Calculated properties

Task: estimate the GGA-PBEsol result for Ge₅Se₄Te (C2/m, No. 12) (under 1 GPa).
Answer: mean atomic volume 21.9 Å³ per atom

Task: estimate the GGA-PBEsol result for CdZnO₂ (P4̄m2, No. 115).
Answer: mean atomic volume 13.8 Å³ per atom